Simulation summary

| formula | symmetry | system | experiment | theory | remark | result |
|---|---|---|---|---|---|---|
| amorphous In-Ga-Zn-O (In:Ga:Zn = 10:1:1) | - | In atom (bonded to 5 O; to 6 O without the defect; 2.64 Å from the defect) at an O vacancy (charge 0; the missing O was bonded to 3 In; nearest metals In at 1.5 Å, In at 1.9 Å, In at 2.6 Å, In at 3.0 Å and In at 3.5 Å) | - | HSE06 on r²SCAN geometries | such values missed their lab check, which had only other elements; a learned potential made the glass | quadrupole coupling C_Q of ¹¹⁵In 265 MHz |
| amorphous InGaZnO4 (cooled at 270 K/ps) | - | Ga atom (bonded to 4 O at 1.78 to 2.01 Å), defect-free, quenched sample 1 | - | DFT-r2SCAN | such values missed their lab check; a learned potential made the glass | quadrupole coupling C_Q of ⁷¹Ga 35.7 MHz; field-gradient asymmetry η 0.13 |
| the gas-phase ligand exchange PtCl2(CO)2 + Si2H6 → PtHCl(CO)2 + SiH3SiH2Cl | - | - | - | r²SCAN-D4 on a saddle from the learned potential OrbMol-v2 | not checked against measurements; DFT didn't confirm this saddle | transition-state electronic energy relative to the separated reactants (singlet path) 100.1 kJ/mol |
| Ir | Fm-3m | dissolved La | - | RPBE on r²SCAN geometries | the same calculation in r2SCAN missed its lab check on differences between solutes; may not be converged with the cell's size; this route is in doubt | equilibrium activation energy of diffusion by vacancies, from its most stable site 2.79 eV |
| the reaction SiH4* → SiH3* + H* on Ni/Si-terminated NiSi(111) precovered with 1.3 (Cp) per nm² | - | 1.54 nm² cell | - | rev-vdW-DF2 | this method missed its lab check on clean surfaces' barriers; an adsorbed state may be short-lived; the barrier may be too low, as DFT didn't follow the whole path | activation barrier from the adsorbed reactant 0.09 eV |
| reaction MoH2Cp2* → MoHCp2* + H* on Mo(110) precovered with 11.4 H per nm² | - | cell cross-section 1.75 nm^2 | - | RPBE//rev-vdW-DF2 | - | energy of the transition state relative to the gas-phase reactant -0.64 eV |
| fluorinated wurtzite ZnO(10-10), with 11.9 F per nm² | - | Cl atom (bonded to 2 Zn of the surface) of reacted HfCl4 (split into Cl3Hf (on F, O and Zn) and Cl (on Zn)), at a coverage of 0.75/nm² | - | HSE06 ΔSCF on r²SCAN+rVV10 geometries | its lab check passed, but had no case like this; the surface is metastable, as it has a lower form; other products may be lower | core-level Cl 2p3/2 binding energy (from the vacuum level of the adsorbate-free surface, calibrated to one measured line) 205.63 eV |
| MoSi2 | I4/mmm | (101) face, outer planes as cut: Si/Si/Mo/Si at depths of 0.0/1.0/2.0/3.0 Å, axes: 3.2 × 3.2 × 7.9 Å | MoSi2 (I4/mmm): work function 4.73 eV | RPBE//rev-vdW-DF2 | not checked against measurements | work function 5.54 eV |
| gaseous InMe3(PH3) | - | name: trimethyl(phosphine)indium | - | ωB97X-D3(BJ) | - | In-C distance (center to ligand) 2.165 Å; In-P distance 2.794 Å; C-In-C angle 119 degrees; smallest C-In-P angle 95 degrees; largest C-In-P angle 96 degrees |
| amorphous Al2O3 with 7.2 OH per 100 Å² of surface | - | reaction C2H5O* + H2O → EtOH + OH* at a full inhibitor layer of ethanol (bound by EtOH + OH* → C2H5O* + H2O; 5.4 per nm²), simulation cell cross-section 1.11 nm² | - | optB88-vdW//r²SCAN+rVV10 | r2SCAN+rVV10 missed its lab check on layers' densities and losses; one patch of a glass that a learned potential made; the reference surface relaxed to a lower form; the slab has a lower form | activation barrier (from the adsorbed state) 0.86 eV; transition-state energy (relative to the separated reactants) 0.03 eV; reaction energy (from the separated reactants to the adsorbed products) -0.12 eV; reaction energy (from the separated reactants to the separated products) 0.25 eV; desorption energy of the gaseous product 0.37 eV |
| β-Si3N4(0001) with NH2 and NH coverages of 6.0 and 6.0 nm⁻² | - | band of the O-C stretch of CH3 bonded to O (one mode per cell) at the reacting site after the step N-H* + Hf(MeCp)2Me(OMe) → N-Hf(MeCp)2(OMe)* + CH4, supercell cross-section 1.5 nm² | - | rev-vdW-DF2 | not checked against measurements; the product may have lower forms | infrared intensity (per cell, field normal to the surface) 1.3 km/mol |
| the Σ9 (771)/(-5-57)[1-10] asymmetric tilt grain boundary in fcc Au | - | - | - | DFT-r2SCAN | not checked against measurements | work of cleaving the perfect crystal on the boundary's planes 1.98 J/m² |
| amorphous In-Ga-Zn-O (In:Ga:Zn = 2:2:1) | - | Zn atom (bonded to 5 O at 1.89 to 2.37 Å), non-defective cell, melt-quench realization 7 | - | DFT-r2SCAN | such values missed their lab check; a learned potential made the glass; the sign means little, as η is near 1 | quadrupole coupling C_Q of ⁶⁷Zn -25.7 MHz; field-gradient asymmetry η 0.99 |
| Co(CO)2⁺ formation from gas-phase CoI(CO)2 (e⁻ + CoI(CO)2 → Co(CO)2⁺ + I + 2e⁻) | - | - | - | ωB97M-V//ωB97X-D3(BJ) | not checked against measurements | thermochemical threshold energy at 0 K 9.40 eV |
| Ni3Sn | Pmmn | with the a axis shorter than b | - | DFT-PBEsol | - | lattice constant a 4.2081 Å; lattice constant b 5.2572 Å; lattice constant c 4.4909 Å |
| bare AlN(10-10) | - | O atom (bonded to H and O; donating an H bond to N) of intact adsorbed H2O2, coverage 1.08 per nm² | - | HSE06 ΔSCF on r²SCAN+rVV10 geometries | its lab check passed, but had no case like this; at best metastable, as a reacted form is lower; less sure, as electrons probably drifted into a level that the hole pulls down | core-level O 1s binding energy (from the vacuum level of the adsorbate-free surface, calibrated to one measured line) 537.64 eV |
| hydrogen interstitial defect in a-Ga-Zn-O, Ga/Zn = 1/2 | - | 156-atom supercell, sample 5, E_F at the CBM, referenced to ½H2 | - | DD-PBE0 | a learned potential made the glass; the activation energy is too high, to judge by measurements | lowest formation energy plus long-range migration barrier (charge +1) 1.38 eV |
| gas-phase dissociation AsMe2(iPr) → AsMe(iPr) + CH3 | - | - | - | r²SCAN-D4//ωB97X-D3(BJ) | not checked against measurements | bond dissociation energy at 0 K 2.55 eV |
| Al_2 cluster on monolayer WSe2 | - | most stable flat-lying geometry | - | r²SCAN+rVV10 | - | shortest Al-Al distance within the cluster 2.70 Å; shortest distance to a surface Se atom 2.58 Å; net Bader charge on the cluster 0.65 e; net Hirshfeld spin moment on the cluster 1.3 μB; adhesion energy against the free cluster frozen in this shape (positive if bound) 1.20 eV |
| CH3C* dissociation to CH2C* + H* at the (110) surface of tungsten | - | - | - | harmonic transition-state theory on r²SCAN+rVV10//rev-vdW-DF2 | the same calculation in rev-vdW-DF2 missed its lab check on barriers | log10 of the forward rate constant in s⁻¹ (200 °C) 6.9; log10 of the forward rate constant in s⁻¹ (300 °C) 7.8; log10 of the forward rate constant in s⁻¹ (400 °C) 8.4; log10 of the backward rate constant in s⁻¹ (300 °C, per site at unit coverages) 6.0 |
| gas-phase reaction Mo(cyclo[CH2CHCHCHCHCHCH])(CO)2 + SiH3OH → MoH(cyclo[CH2CHCHCHCHCHCH])(OSiH3)(CO)2 | - | second reactant: a molecular model of a lone silanol, in its smallest model; surface modeled: silica | - | r²SCAN-D4//ωB97X-D3(BJ) | not checked against measurements | activation enthalpy at 298 K (from separated reactants, singlet path) -20.7 kJ/mol |
| bare Si(100), with buckled dimers (p(2×2)) | - | band of the antisymmetric C-H stretch of CH3 bonded to N (the lower in wavenumber of 2 such; 2 modes per cell) at the reacting site after the step SiMe3(NMe2) → SiMe3* + NMe2*, 1.2 nm² cell | - | r²SCAN+rVV10 | not checked against measurements; this method's intensities are noisy on Si and Ge, and weak ones by twofold or more; the product may have lower forms | infrared intensity (per cell, field normal to the surface) 22 km/mol |
| gas-phase reaction Ir(acac)(chd) → Ir(chd) + acac | - | acac: acetylacetonato, chd: 1,3-cyclohexadiene | - | a collision-limit estimate on ωB97M(2)//PBE0-D3(BJ) | not checked against measurements | log10 of an upper bound on the high-pressure rate constant in s⁻¹ (200 °C) -35.5; log10 of an upper bound on the high-pressure rate constant in s⁻¹ (300 °C) -25.5; log10 of an upper bound on the high-pressure rate constant in s⁻¹ (400 °C) -18.5 |
| β-ZrF4(-111) | - | reaction Zr(C2H5)* + F* + Zn(C2H5)2(g) → Zr(C2H5)2* + ZnF(C2H5)(g) at a top Zr atom (originally bonded to 6 F), 1.80 nm² cell | - | r²SCAN+rVV10 | not checked against measurements | reaction energy of the ligand's uptake 1.68 eV |